DFT results

| crystal | symmetry | case | functional | remark | result |
|---|---|---|---|---|---|
| C2CoSc | P4/nmm | - | PBEsol | doubtful: two programs disagree under PBEsol | optical extinction coefficient at a wavelength of 589 nm 3.005; optical extinction coefficient at a wavelength of 193 nm 1.724 |
| C2Cr4GaNi | P-6m2 | - | PBEsol | doubtful: two programs disagree under PBEsol | optical extinction coefficient at a wavelength of 589 nm 3.773 |
| Hg3MgSe2Te2 | Cmm2 | - | PBEsol | doubtful | optical extinction coefficient at a wavelength of 589 nm 1.350 |
| Sr2Ca2AsBiO | I4mm | +3% biaxial strain in the (110) plane | HLE17 | doubtful | optical extinction coefficient at a wavelength of 589 nm 0.373 |